crystal	symmetry	case	method	remark	result
cubic C	Fd-3m	positive Frank partial dislocation, Burgers vector 1/3⟨111⟩, line along ⟨110⟩, fault plane (111), core structure: 5/7 ring, with every atom fourfold, dipole array with cores 13 Å apart	HSE06 on r²SCAN geometries	this method missed its lab check	highest filled level above the bulk valence band (with a bulk gap of 5.29 eV) 0.15 eV; lowest empty level above the bulk valence band (with a bulk gap of 5.29 eV) 4.24 eV
InP	F-43m	perfect 60° dislocation, Burgers vector 1/2⟨110⟩, line along ⟨110⟩, glide plane (111), core structure: glide set, with a 5/7 ring and a single period, dipole array with cores 20 Å apart	HSE06 on r²SCAN geometries	this method missed its lab check	highest filled level above the bulk valence band (over both cores, with a bulk gap of 1.36 eV) 0.24 eV; lowest empty level above the bulk valence band (over both cores, with a bulk gap of 1.36 eV) 1.20 eV
cubic BP	F-43m	90° Lomer dislocation, Burgers vector 1/2⟨110⟩, line along ⟨110⟩, glide plane (001), core structure: 5/7 ring, dipole array with cores 15 Å apart	dielectric-dependent r²SCAN hybrid on r²SCAN geometries	the same calculation in HSE06 missed its lab check; the crystal between the cell's cores is strongly sheared	highest filled level above the bulk valence band (over both cores, with a bulk gap of 2.0 eV) 0.28 eV; lowest empty level above the bulk valence band (over both cores, with a bulk gap of 2.0 eV) 1.29 eV
cubic BAs	F-43m	Frank partial at the edge of a vacancy-type faulted loop, partial with b = 1/3⟨111⟩ bounding a (111) stacking fault, ξ ∥ ⟨110⟩, lowest-energy core of those found, dipole supercell with cores 14 Å apart	dielectric-dependent r²SCAN hybrid on r²SCAN geometries	the same calculation in HSE06 missed its lab check	highest filled level above the bulk valence band (over both cores, with a bulk gap of 1.9 eV) 0.03 eV; lowest empty level above the bulk valence band (over both cores, with a bulk gap of 1.9 eV) 1.26 eV
cubic Si	Fd-3m	Shockley partial with its Burgers vector at 90° to the dislocation line, Burgers vector 1/6⟨112⟩, line along ⟨110⟩, glide plane (111), core structure: glide set, with the double-period reconstruction, dipole array with cores 19 Å apart	DFT-r2SCAN	the same calculation in HSE06 missed its lab check	highest filled level above the bulk valence band (with a bulk gap of 0.77 eV) 0.07 eV; lowest empty level above the bulk valence band (with a bulk gap of 0.77 eV) 0.59 eV
cubic AlSb	F-43m	Frank partial at the edge of a vacancy-type faulted loop, partial with b = 1/3⟨111⟩ bounding a (111) stacking fault, ξ ∥ ⟨110⟩, lowest-energy core of those found, dipole supercell with cores 18 Å apart	dielectric-dependent r²SCAN hybrid on r²SCAN geometries	the same calculation in HSE06 missed its lab check	highest filled level above the bulk valence band (over both cores, with a bulk gap of 1.92 eV) 0.20 eV; lowest empty level above the bulk valence band (over both cores, with a bulk gap of 1.92 eV) 1.40 eV
Ge	Fd-3m	90° Shockley partial, Burgers vector 1/6⟨112⟩, line along ⟨110⟩, glide plane (111), core structure: glide set, with the double-period reconstruction, dipole array with cores 20 Å apart	HSE06 on r²SCAN geometries	this method missed its lab check	highest filled level above the bulk valence band (with a bulk gap of 0.77 eV) 0.04 eV; lowest empty level above the bulk valence band (with a bulk gap of 0.77 eV) 0.60 eV
cubic SiC	F-43m	Frank partial at the edge of a vacancy-type faulted loop, partial with b = 1/3⟨111⟩ bounding a (111) stacking fault, ξ ∥ ⟨110⟩, lowest-energy core of those found, dipole supercell with cores 13 Å apart	DFT-r2SCAN	the same calculation in HSE06 missed its lab check; the cell has little or no gap, so it may not be converged; bands overlap or are partly filled	highest filled level above the bulk valence band (over both cores, with a bulk gap of 1.72 eV) 1.76 eV; lowest empty level above the bulk valence band (over both cores, with a bulk gap of 1.72 eV) 1.76 eV
hexagonal GaN	P63mc	pure edge threading dislocation with b = 1/3⟨11-20⟩, Burgers vector 1/3⟨11-20⟩, line along [0001], glide plane (1-100), core structure: 8 ring, dipole array with cores 18 Å apart	HSE06 on r²SCAN geometries	this method missed its lab check	highest filled level above the bulk valence band (with a bulk gap of 3.21 eV) 0.47 eV; lowest empty level above the bulk valence band (with a bulk gap of 3.21 eV) 2.84 eV
cubic GaP	F-43m	Frank partial at the edge of a vacancy-type faulted loop, Burgers vector 1/3⟨111⟩, line along ⟨110⟩, fault plane (111), core structure: 5/7 ring, with every atom fourfold, dipole array with cores 16 Å apart	DFT-r2SCAN	the same calculation in HSE06 missed its lab check; the cell has little or no gap, so it may not be converged; bands overlap or are partly filled	highest filled level above the bulk valence band (over both cores, with a bulk gap of 1.85 eV) 0.77 eV; lowest empty level above the bulk valence band (over both cores, with a bulk gap of 1.85 eV) 0.76 eV
cubic ZnTe	F-43m	Shockley partial with its Burgers vector at 90° to the dislocation line, b = 1/6⟨112⟩, line direction ⟨110⟩, slip plane (111), lowest-energy core found, periodic dislocation dipole, core separation 20 Å	dielectric-dependent r²SCAN hybrid on r²SCAN geometries	the same calculation in HSE06 missed its lab check; the cell has little or no gap, so it may not be converged; an electronic state is unsure; bands overlap or are partly filled	highest filled level above the bulk valence band (over both cores, with a bulk gap of 2.5 eV) 0.89 eV; lowest empty level above the bulk valence band (over both cores, with a bulk gap of 2.5 eV) 0.89 eV
hexagonal InN	P63mc	pure edge threading dislocation with b = 1/3⟨11-20⟩, Burgers vector 1/3⟨11-20⟩, line along [0001], glide plane (1-100), core structure: 5/7 ring, dipole array with cores 19 Å apart	DFT-r2SCAN	the same calculation in HSE06 missed its lab check; the cell has little or no gap, so it may not be converged; bands overlap or are partly filled	highest filled level above the bulk valence band (with a bulk gap of 0.08 eV) 0.73 eV; lowest empty level above the bulk valence band (with a bulk gap of 0.08 eV) 0.80 eV
AlN	P63mc	basal 30° Shockley partial, Burgers vector 1/3⟨1-100⟩, line along ⟨11-20⟩, glide plane (0001), core structure: shuffle set, without the glide set's core column, dipole array with cores 14 Å apart	HSE06 on r²SCAN geometries	this method missed its lab check	highest filled level above the bulk valence band (over both cores, with a bulk gap of 5.59 eV) 1.17 eV; lowest empty level above the bulk valence band (over both cores, with a bulk gap of 5.59 eV) 2.31 eV
cubic GaAs	F-43m	Frank partial at the edge of a vacancy-type faulted loop, Burgers vector 1/3⟨111⟩, line along ⟨110⟩, fault plane (111), core structure: 5/7 ring, with every atom fourfold, dipole array with cores 17 Å apart	dielectric-dependent r²SCAN hybrid on r²SCAN geometries	the same calculation in HSE06 missed its lab check; the cell has little or no gap, so it may not be converged; an electronic state is unsure; bands overlap or are partly filled	highest filled level above the bulk valence band (over both cores, with a bulk gap of 1.37 eV) 0.57 eV; lowest empty level above the bulk valence band (over both cores, with a bulk gap of 1.37 eV) 0.77 eV
cubic ZnS	F-43m	positive Frank partial dislocation, partial with b = 1/3⟨111⟩ bounding a (111) stacking fault, ξ ∥ ⟨110⟩, lowest-energy core of those found, dipole supercell with cores 19 Å apart	dielectric-dependent r²SCAN hybrid on r²SCAN geometries	the same calculation in HSE06 missed its lab check	highest filled level above the bulk valence band (over both cores, with a bulk gap of 3.95 eV) 0.98 eV; lowest empty level above the bulk valence band (over both cores, with a bulk gap of 3.95 eV) 3.68 eV
cubic AlAs	F-43m	90° Lomer dislocation, Burgers vector 1/2⟨110⟩, line along ⟨110⟩, glide plane (001), core structure: 5/7 ring, dipole array with cores 20 Å apart	dielectric-dependent r²SCAN hybrid on r²SCAN geometries	the same calculation in HSE06 missed its lab check; the crystal between the cell's cores is strongly sheared	highest filled level above the bulk valence band (over both cores, with a bulk gap of 2.35 eV) 0.67 eV; lowest empty level above the bulk valence band (over both cores, with a bulk gap of 2.35 eV) 2.08 eV
cubic AlP	F-43m	Shockley partial with its Burgers vector at 30° to the dislocation line, Burgers vector 1/6⟨112⟩, line along ⟨110⟩, glide plane (111), core structure: glide set, with its core atoms paired along the line, dipole array with cores 19 Å apart	HSE06 on r²SCAN geometries	this method missed its lab check	highest filled level above the bulk valence band (over both cores, with a bulk gap of 2.28 eV) 1.08 eV; lowest empty level above the bulk valence band (over both cores, with a bulk gap of 2.28 eV) 2.33 eV
cubic CdTe	F-43m	90° Lomer dislocation, b = 1/2⟨110⟩, line direction ⟨110⟩, slip plane (001), lowest-energy core found, periodic dislocation dipole, core separation 23 Å	dielectric-dependent r²SCAN hybrid on r²SCAN geometries	the same calculation in HSE06 missed its lab check; the cell has little or no gap, so it may not be converged; the crystal between the cell's cores is strongly sheared	highest filled level above the bulk valence band (over both cores, with a bulk gap of 1.82 eV) 0.91 eV; lowest empty level above the bulk valence band (over both cores, with a bulk gap of 1.82 eV) 1.54 eV
GaSb	F-43m	perfect screw dislocation, Burgers vector 1/2⟨110⟩, line along ⟨110⟩, lowest core structure found, dipole array with cores 21 Å apart	DFT-r2SCAN	the same calculation in HSE06 missed its lab check	highest filled level above the bulk valence band (with a bulk gap of 0.42 eV) 0.08 eV; lowest empty level above the bulk valence band (with a bulk gap of 0.42 eV) 0.34 eV
InAs	F-43m	90° Shockley partial, Burgers vector 1/6⟨112⟩, line along ⟨110⟩, glide plane (111), core structure: glide set, with the single-period reconstruction, dipole array with cores 21 Å apart	DFT-r2SCAN	the same calculation in HSE06 missed its lab check; a filled level lies in the conduction band, which a lone core would probably empty	highest filled level above the bulk valence band (over both cores, with a bulk gap of 0.08 eV) 0.32 eV; lowest empty level above the bulk valence band (over both cores, with a bulk gap of 0.08 eV) 0.43 eV
cubic BN	F-43m	perfect dislocation of 60° character, b = 1/2⟨110⟩, line direction ⟨110⟩, slip plane (111), lowest-energy core found, periodic dislocation dipole, core separation 12 Å	dielectric-dependent r²SCAN hybrid on r²SCAN geometries	the same calculation in HSE06 missed its lab check	highest filled level above the bulk valence band (over both cores, with a bulk gap of 6.68 eV) 1.90 eV; lowest empty level above the bulk valence band (over both cores, with a bulk gap of 6.68 eV) 4.34 eV
ZnSe	F-43m	perfect 60° dislocation, Burgers vector 1/2⟨110⟩, line along ⟨110⟩, glide plane (111), core structure: glide set, with a 5/7 ring and a single period, dipole array with cores 20 Å apart	HSE06 on r²SCAN geometries	this method missed its lab check	highest filled level above the bulk valence band (over both cores, with a bulk gap of 2.42 eV) 1.23 eV; lowest empty level above the bulk valence band (over both cores, with a bulk gap of 2.42 eV) 1.85 eV